Computed values

Sr24Ca7RhO32 (Pm) by r²SCAN => highest magnetic moment on any atom 1.85 Bohr magnetons, magnetization 0.00 T, energy advantage of parallel spin alignment over the best alternative arrangement -3 meV per magnetic atom
molybdenum cobalt silicide (Mo11CoSi24) (P1) by r2SCANh => highest magnetic moment on any atom 1.23 Bohr magnetons, magnetization 0.00 T
IrSi7O16 (C2) by r²SCAN (remark: the magnetic order is undecided) => highest magnetic moment on any atom 1.25 Bohr magnetons, magnetization 0.10 T, energy advantage of parallel spin alignment over the best alternative arrangement 0.0 meV per magnetic atom
Mn-Fe-Sn compound MnFe2Sn3 (Cmmm) by r²SCAN => highest magnetic moment on any atom 3.24 Bohr magnetons, magnetization 0.78 T, absolute DOS spin polarization at E_F 14 %, energy advantage of parallel spin alignment over the best alternative arrangement 9 meV per magnetic atom